Simulation summary

compound, space group, case, method, result
MoY2Ba3O9, No. 164, "neutral Ba vacancy (V_Ba) (site 1 of 2), 30 atoms/cell", TM, net spin moment of the cell 2 μB; largest spin moment on one atom 0.303 μB
dolomite-type MnB2SnO6, -, "substitutional Si on the B site (Si_B), 1/8 substitution", DFT (PBEsol), calculated gap between filled and empty levels 0.155 eV
InAl2PSb2, P3m1, "(11-20) surface, 8.5 Å film", r2SCAN+SOC, electron affinity 4.02 eV
Sn4PbMgSe6, No. 10, "neutral Se vacancy (V_Se) (site 3 of 4), supercell size: 24 atoms, reference: pure elements", DFT (r2SCAN), defect formation energy 2.35 eV